DFT results

At the rev-vdW-DF2 level, cyclo[C(C)CHCHCHCH] adsorbed on Rh(100) shows a minimum adsorbate–surface C–Rh distance of 2.02 angstrom and a longest carbon-carbon bond length in the adsorbate of 1.48 angstrom.